Computed values

When one impact of a neutral 50 eV Ar atom on Si(100)-(2×1), with one Cl on each dimer atom (incident along the normal, on a line that passes 0.51 Å from Cl 1.9 Å above the top and 0.27 Å from Si at the top, slab at 0 K, depths below the host's highest atom, negative above it) is calculated with r²SCAN molecular dynamics (remark: one trajectory, not a mean), the rise in potential energy 37.6 fs into the simulation is 4.80 eV, the rise in potential energy 62.5 fs into the simulation is 13.12 eV, the rise in potential energy 142.2 fs into the simulation is 33.52 eV, the rise in potential energy 208.2 fs into the simulation is 29.04 eV, the rise in potential energy 250.2 fs into the simulation is 24.92 eV and the rise in potential energy 292 fs into the simulation is 22.10 eV.